| formula | symmetry | case | method | result | experimental value |
|---|---|---|---|---|---|
| InAlN2 | R3m | C substituting for N (C_{N}) (next to 1 Al and 3 In), sublattice concentration 1/14 | HSE06 | calculated widest gap near the Fermi level 1.117 eV; calculated gap between filled and empty levels 0.000 eV; largest spin moment on one atom 0.260 μB | Al0.5In0.5N (alloy, wurtzite, P63mc): optical gap 2.56 eV (film, sputtered on sapphire, degenerate n-type 10^20-10^21 cm-3, Burstein-Moss shifted) |
| La2TaNbO8 | C2 | Sr substituting for La (site 1 of 2), 1 in 4 | GGA-PBEsol | calculated widest gap near the Fermi level 3.734 eV; calculated gap between filled and empty levels 0.000 eV | - |
| Ga5As3Sb2 | Cm | neutral Sb antisite on the As site (Sb_{As}) (site 1 of 3), supercell of 30 atoms | PBEsol0 | calculated widest gap near the Fermi level 1.841 eV; calculated gap between filled and empty levels 1.841 eV | GaAs0.6Sb0.4 (alloy, F-43m): band gap 0.95 eV (298 K, E0 transition; flash-evaporated films and bulk samples, optical measurement) |
| Na3AgO2 | Ibam | Ca substituting for Na (Ca_{Na}) (site 2 of 2), sublattice concentration 1/12 | r2SCAN+rVV10 | calculated widest gap near the Fermi level 1.369 eV; calculated gap between filled and empty levels 0.000 eV | - |